formula & symmetry & method & remark & formation energy [eV/atom] \\
\hline
Pt4Ni3PdAu4Ga4 & I4mm & PET-OMat-S (machine-learned potential) & - & -0.30 \\
BaFeMoP2 & I-4m2, #119 & SevenNet-l3i5 (machine-learned potential) & - & -0.71 \\
HfZrMoO6 & Cm & r2SCAN & - & -3.18 \\
AgAlCd2S4 & Ama2, #40 & PBEsol & - & -0.63 \\
BeZnSiGeAs4 & I-4 & HSE06 & - & -0.27 \\
Co6Sc4TaZr & I4/mmm, #139 & MACE-MPA-0 (machine-learned potential) & - & -0.32 \\
Ba4Sr3MgSi4 & Pm & optB88-vdW & doubtful: it includes the strain energy of another functional's geometry & -0.53 \\
As4CdGe2Zn & I-4, #82 & PET-MAD-S 1.6+D3(BJ) (machine-learned potential) & - & -0.17 \\
CuHfInPd & F-43m, #216 & PBEsol & - & -0.47 \\
AlCaMgZn2 & I-4m2, #119 & LDA & doubtful: it includes the strain energy of another functional's geometry & -0.23 \\
Bi2Ca2O8PSb & Cm, #8 & PBEsol & - & -1.81 \\
Al4As2CdSb2Se & Pm, #6 & MACE-MPA-0 (machine-learned potential) & - & -0.36 \\